Task: estimate the r2SCAN+rVV10 result for SnPtS4 (space group P3m1) (-1% biaxial strain in the (0001) plane).
Answer: effective mass of electrons 0.52 m₀

Q: What does PBEsol give for BaSrZrTiO6 (space group F-43m) (+3% uniaxial strain along [001])?
A: The effective mass of electrons is 0.60 m₀.

Task: estimate the r2SCAN+D3(BJ) result for KTaI6 (space group C2/m).
Answer: effective mass of electrons 0.81 m₀

Task: estimate the r2SCAN result for HfV2WO10 (space group P4) (remark: doubtful).
Answer: effective mass of electrons 1.06 m₀

In the lab, unstrained Ar (solid, Fm-3m) shows an electron mass of 0.45 m_e (from Wannier series of methyl iodide impurity, impurity absorption spectra).
Task: estimate the rVV10 result for fcc Ar (-0.8% biaxial strain in the (111) plane).
Answer: effective mass of electrons 0.53 m₀

Task: estimate the PBEsol result for Cu3AgTiTe4 (space group I222).
Answer: effective mass of electrons 0.80 m₀

Q: What does rVV10 give for C7H5P (space group Pc) (+1% uniaxial strain along [010], other dimensions held)?
A: The effective mass of electrons is 2.10 m₀.

Q: What does PBEsol give for LaAlAs2O6 (space group R-3)?
A: The effective mass of electrons is 2.90 m₀.

Task: estimate the mBEEF result for C14H8S2 (space group P21/c).
Answer: effective mass of electrons 2.28 m₀

Q: What does r2SCAN give for Ca4NiSe5 (space group R-3m)?
A: The effective mass of electrons is 1.91 m₀.

Task: estimate the r2SCAN result for MgZnSeTe (space group Cc).
Answer: effective mass of electrons 0.17 m₀

Task: estimate the r2SCAN result for BiMoN3 (space group Ama2).
Answer: effective mass of electrons 0.42 m₀